r²SCAN with HSE06 band edges predicts that a BeCo contact on ZnO(0001) (remark: this method failed its lab check) has a ΦBn of -1.10 eV and a ΦBp of 3.60 eV. r²SCAN with HSE06 band edges gives a ScAs contact on Ge(110) (remark: this method failed its lab check) a ΦBn of 0.32 eV and a ΦBp of 0.34 eV. r²SCAN with HSE06 band edges predicts that a ScGa₂ contact on Ga₂AsP(110) (remark: this method failed its lab check) has a ΦBn of 0.98 eV and a ΦBp of 0.83 eV. r²SCAN+rVV10 with HSE06 band edges predicts that monolayer PdS₂ on a Ti(101̄0) electrode (remark: the sheet didn't stay whole; this method failed a lab check: a barrier's change between two contacts, against spectra) has a ΦBn of 1.448 eV and a ΦBp of 0.789 eV.